DFT results

According to r2SCAN, ScAlGe (space group Cmcm) has a formation energy of -0.6 eV/atom.

At the PBEsol level, Hg8Se3STe4 (space group C2) shows a formation energy of -0.2 eV/atom.